DFT results

Q: What does HSE06 hybrid DFT give for a Si atom (bonded to 2 O at 1.62 to 1.66 Å, 1 N at 1.73 Å and 1 Si at 2.59 Å; 1.3 Å from the defect's centre; 3.3 Å into the amorphous Si2N2O from the interface) at an O vacancy (charge 0; 2.8 Å into the amorphous Si2N2O from the interface) in a stack of Si2N2O-covered Si(001) (remark: one small model of the interface)?
A: The ground-state IAO charge of Si is 1.23 e.

Q: What does HSE06 hybrid DFT give for S substituting for O (S_O) in B4 ZnO (μ_tot(q = +2) = 0 μB, μ_tot(q = +1) = 1 μB) (remark: one charge is never the lowest (negative U); one vibration describes it poorly; from an extrapolated curve; such values missed their lab check)?
A: The HR factor, q = +2, starting at the q = +1 geometry is 46 and the HR factor, q = +1, starting at the q = +2 geometry is 86.

Q: What does r2SCAN meta-GGA give for an O atom (bonded to 4 In; 2.91 Å from the defect) at an O vacancy holding one H (charge +1; as H on metal; the missing O was bonded to 3 In and 1 Ga; nearest metals In at 2.0 Å, In at 2.4 Å, Ga at 2.5 Å, In at 2.6 Å and In at 2.8 Å) in a-InGaO (In:Ga = 3:1) (remark: not checked against measurements; a learned potential made the glass; includes a lasting rearrangement of the glass; without the cell's charged background, about 0.2 eV higher per unit of positive charge; with the core hole its sign may differ)?
A: The O 1s binding energy shift in the initial-state approximation, relative to the O mean in the pristine film is 0.09 eV and the defect-induced initial-state shift in the O 1s binding energy of the same atom is 0.03 eV.

Q: What does GGA-PBEsol give for an ordered alloy with Ti on 1 of 16 Mo sites in Mo [Im-3m] (neutral Mo15Ti cell of symmetry Pm-3m, in tension along [100], other stresses relaxed) (remark: not checked against measurements; earlier instabilities weren't tested; too small to tell from the k-mesh's error)?
A: The solute-induced relative change in the host's ideal strength in tension is 0.6 %.

Q: What does GGA-PBEsol give for an individual zinc atom on otherwise adsorbate-free germanium (100) with rows of buckled dimers forming a p(2×2) structure (remark: the same calculation in r2SCAN+rVV10 missed its lab check on metal adatoms)?
A: The E_ads (vs. isolated atom, negative = bound) is -1.104 eV.

Task: estimate the HSE06-D3(BJ)//r2SCAN+rVV10 result for the ligand transfer F* + SiBr4 → Br* + SiFBr3, which hands Br to a top Sc atom (originally bonded to 5 F) on ScF3(100), fivefold site (1.62 nm² supercell) (remark: r2SCAN+rVV10 missed its lab check on barriers; a more strongly bound state lies off this path).
Answer: overall activation barrier including product desorption (maximum energy increase from any state to a subsequent one) 0.47 eV

Task: estimate the r2SCAN+rVV10//rev-vdW-DF2 result for the reaction WH2Cp2(g) + 4/3 (CH3)2NNH2(g) → W(s) + 2 cyclo[CH2CH2CH2CHCH](g) + 4/3 CH3NCH2(g) + 2/3 N2(g) (remark: this method missed its lab check, putting depositions too far uphill).
Answer: reaction energy (electronic) -1.78 eV, free energy of reaction, ΔGr, at 200 °C and a partial pressure of 1 bar for each gas -3.17 eV, free energy of reaction, ΔGr, at 300 °C and a partial pressure of 1 bar for each gas -3.46 eV and free energy of reaction, ΔGr, at 400 °C and a partial pressure of 1 bar for each gas -3.75 eV

Task: estimate the rev-vdW-DF2 result for detachment of acac from BH2 in BH2OC(CH3)(CHC(CH3)(O))* on Rh(100), with both fragments remaining adsorbed (acac: acetylacetonate) (remark: not checked against measurements; a lower, chelated state may have been missed).
Answer: reaction energy E_rxn, non-interacting separate adsorbates -0.45 eV

Task: estimate the HISS result for a native Al interstitial (Al_i) in α-Al2O3 (μ_tot(q = +2) = 1 μB, μ_tot(q = +1) = 0 μB) (remark: one charge is never the lowest (negative U); from an extrapolated curve; such barriers missed their lab check, and real ones can be far lower).
Answer: classical electron trapping barrier from configuration-coordinate potential energy curves, defect charge +2 before capture 0.03 eV

Task: estimate the r2SCAN+rVV10 result for the reaction Si-O + CH3OH → Si-OCH3 + H-O of one molecule with one Si-O bond in porous OSG low-k dielectric (SiCOH) with Si:CH3 = 3:2 (represented by Si27C18O45H54) (transition state for one representative 1.62 Å bond, attacked Si coordinated to 3 O and 1 C, leaving O coordinated to 2 Si at 139° to that bond) (remark: the glass is a bond-switching model).
Answer: imaginary-mode wavenumber with the rest of the host held rigid 102 cm⁻¹, d(Si–O) between the attacked and leaving atoms 1.93 angstrom, interatomic distance from the attacked Si center to the O of the reacting molecule 1.82 angstrom, distance d(O–H) between the molecule's O and the H being transferred 1.42 angstrom and leaving O–transferred H separation 1.05 angstrom

Q: What does r2SCAN+rVV10 give for a Cl atom (bonded to Si; accepting an H bond from O) of intact adsorbed SiMeCl3 on hydroxylated monoclinic HfO2 (-111) facet with 2.3 terminal OH and 2.3 μ-OH groups per nm² (at a coverage of 0.76/nm²) (remark: at best metastable, as a reacted form is lower)?
A: The d(Cl–Si) is 2.25 angstrom, the H···acceptor distance of the hydrogen bond accepted from O is 2.21 angstrom and the height above the topmost non-hydrogen atom of the adsorbate-free surface is 2.0 angstrom.

Task: estimate the HSE06 at r2SCAN's lattice result for B substituting for Si adjacent to B substituting for Si (B_Si–B_Si) in 3C-SiC [F-43m] (3C polytype, charge -1, Cs symmetry, local vibrational mode: the highest of 4, mostly of atoms other than the defect's B and B, in a phonon gap) (remark: its lab check passed, but had no case like this).
Answer: mode frequency (harmonic) 721 cm⁻¹